DFT results

HSE06 predicts that Cu3K3P2 (space group #166) has a computed smallest valence-to-conduction band separation at the same k-point of 2.09 eV.

HSE06 gives magnesium indium sulfide (space group #82) a computed smallest valence-to-conduction band separation at the same k-point of 3.03 eV.